Computed values

1. MgCd$_3$Zn$_2$O$_6$ (Cm), neutral oxygen vacancy defect (site 6 of 6), 24-atom supercell, referenced to the pure elements: r²SCAN energy of formation 3.31 eV
2. TiNi3Si4 (Pm), neutral Si vacancy (site 2 of 4), 32-atom cell, from the pure elements: PET-OMat-S (machine-learned potential) energy of formation 0.56 eV
3. SrAuZn$_2$Sn (I4mm), neutral gold vacancy defect, 25-atom supercell, referenced to the pure elements: PBEsol energy of formation 1.36 eV
4. In$_7$AsSb$_6$ (I-4m2), neutral antimony interstitial, 28-atom supercell, referenced to the pure elements: PBEsol energy of formation 1.87 eV
5. CaPdGa$_{11}$ (P-1), neutral gallium vacancy defect (12-fold site), 26-atom supercell, referenced to the pure elements: WC (remark: doubtful: it includes the strain energy of another functional's geometry) energy of formation 0.17 eV
6. CaO4Cl2, neutral Cl vacancy in a sheet, 28-atom cell, from the pure elements: r²SCAN energy of formation 0.88 eV
7. Ti$_2$FeAl$_3$ (P6$_3$/mmc), neutral aluminum vacancy defect, 36-atom supercell, referenced to the pure elements: r²SCAN (remark: doubtful) energy of formation 2.22 eV
8. YSc$_2$In$_3$N$_6$ (Pmm2), neutral yttrium-on-indium antisite (site 1 of 3), 24-atom supercell, referenced to the pure elements: N12 energy of formation -3.86 eV
9. Y$_6$NiIn$_2$ (P-62m), neutral yttrium interstitial, 27-atom supercell, referenced to the pure elements: r2SCAN+SOC (remark: doubtful: it includes the strain energy of another functional's geometry) energy of formation 1.95 eV
10. Mg$_3$Y$_3$IrAgCu (P3), neutral copper-on-magnesium antisite, 27-atom supercell, referenced to the pure elements: PBEsol energy of formation 0.36 eV
11. Mg$_8$AuAl$_2$ (Immm), neutral gold vacancy defect, 44-atom supercell, referenced to the pure elements: PET-MAD-S 1.6 (machine-learned potential) energy of formation 2.17 eV
12. Sc$_2$ZrAl$_6$ (P6/mmm), neutral aluminum-on-zirconium antisite, 54-atom supercell, referenced to the pure elements: LDA (remark: doubtful: it includes the strain energy of another functional's geometry) energy of formation 1.61 eV
13. KLiSO$_4$ (P6$_3$), neutral lithium vacancy defect, 42-atom supercell, referenced to the pure elements: PBEsol energy of formation 5.27 eV
14. Y$_4$GeBiSe$_2$ (P2/m), neutral selenium interstitial, 32-atom supercell, referenced to the pure elements: r2SCAN+rVV10 energy of formation 0.69 eV
15. AuAg$_{12}$Sn$_3$ (Amm2), neutral gold-on-silver antisite (site 1 of 7), 32-atom supercell, referenced to the pure elements: r²SCAN energy of formation -0.14 eV
16. GaAl$_3$N$_4$ (P-1), neutral nitrogen vacancy defect (site 2 of 5), 32-atom supercell, referenced to the pure elements: PBEsol (remark: doubtful: it relaxed to a cell whose proportions differ from the given one's by over 8%) energy of formation 5.56 eV
17. LaPSe (Pnma), neutral phosphorus vacancy defect, 24-atom supercell, referenced to the pure elements: MS1 (remark: doubtful: it includes the strain energy of another functional's geometry) energy of formation 0.92 eV
18. TaVN (P3m1), neutral nitrogen vacancy defect, 27-atom supercell, referenced to the pure elements: PBEsol energy of formation 3.19 eV
19. Na$_4$NiTeO$_6$ (P-1), neutral oxygen vacancy defect (site 3 of 6), 48-atom supercell, referenced to the pure elements: r2SCAN+rVV10 energy of formation 3.48 eV
20. Cu$_2$ZnSiSSe$_3$ (P1), neutral copper vacancy defect, 40-atom supercell, referenced to the pure elements: HSE06 (remark: doubtful: it includes the strain energy of another functional's geometry) energy of formation 1.14 eV
21. Ca2Au2AsSb (P3m1), neutral Sb vacancy, 24-atom cell, from the pure elements: PET-MAD-S 1.6 (machine-learned potential) (remark: doubtful) energy of formation 1.28 eV
22. SnGe$_2$SiO$_8$ (Cmmm), neutral germanium vacancy defect, 24-atom supercell, referenced to the pure elements: SevenNet-l3i5 (machine-learned potential) energy of formation 10.27 eV
23. MgSc2In (Fm-3m), neutral Mg-on-Sc antisite, 32-atom cell, from the pure elements: LDA (remark: doubtful: it includes the strain energy of another functional's geometry) energy of formation 0.52 eV
24. Ca$_3$La$_5$Se$_8$ (R-3m), neutral selenium vacancy defect (next to 3 Ca and 3 La), 32-atom supercell, referenced to the pure elements: PBEsol energy of formation 4.52 eV